Computed values

At the PBEsol+D3 level, a (001) slab of rutile SnO2 (thickness t = 8.0 Å) shows a computed E_g of 0.36 eV. Experiment gives SnO2 (P42/mnm) a band gap of 3.6 eV (n-type).
At the LDA level, the (010) surface of Hf3Zr2N5 (Immm) (6.8 Å film) shows a computed E_g of 0.00 eV.
At the PBE level, the (11-20) surface of rhombohedral Sb (R-3m) (19.5 Å film) shows a computed E_g of 0.00 eV. Experiment gives bulk Sb (amorphous) a band gap of 0.1 eV.
At the PBEsol level, a (100) slab of ZnCdMgO3 (Imm2) (thickness t = 8.3 Å) shows a computed E_g of 1.00 eV.
At the HSE06@PBE level, a sheet of Mo2STe3 (Pmc21) (2 layers) shows a computed E_g of 1.15 eV.
At the PBEsol level, PdRuIrNiSi8 (P2/m) shows a computed E_g of 0.00 eV.
According to PBE, Cd2SrSb2 (P-3m1) (remark: doubtful: so small a gap may close between the k-points) has a computed E_g of 0.04 eV.
At the PBE0 level, LiGeTaO5 (C2/c) shows a computed E_g of 6.19 eV.
According to PBE, Pt2PBr (R3m) has a computed E_g of 0.00 eV.
According to PBE, a thin film exposing the (100) face of VO2 (approximately 9 Å thick, with Se on the outermost O sites) has a computed E_g of 0.00 eV.
At the r2SCAN level, ordered LiCl0.5I0.5 (R-3m) shows a computed E_g of 4.06 eV.
According to HSE06@PBE, a (11-20) slab of GaBP2 (P3m1) (thickness t = 8.8 Å) has a computed E_g of 1.34 eV.
At the GW (G0W0 from PBE) level, ferroelectric LiNbO3 (R3c) shows a computed E_g of 5.01 eV. When it is measured, the band gap is 4.2 eV (trigonal, single crystal).
According to HSE06, the (0001) surface of beta-Si3N4 (P63/m) (4.4 Å film) has a computed E_g of 2.47 eV. In the lab, bulk Si3N4 (amorphous) shows a band gap of 5.0 eV (stoichiometric).
According to HSE06@PBE, Al2LiNaS4 (P3m1) has a computed E_g of 1.39 eV.
According to HSEsol, HfRb2I3Cl3 (Fmm2) has a computed E_g of 3.34 eV.